{"formula": "AlN (11-20) on top of Ni (110)", "xc": "r²SCAN+rVV10", "remark": "an idealized interface; this method failed its lab check", "inverse interfacial capacitance density at fixed ionic positions [m²/F]": -1.3, "ΔEOT (frozen ions) [Å]": -0.5}
{"formula": "Pd3Sn (110) on top of CuBSe2 (101)", "xc": "r²SCAN+rVV10", "shortest interatomic distance across the interface [Å]": 2.41, "dipole potential step across the interface [eV]": -0.19}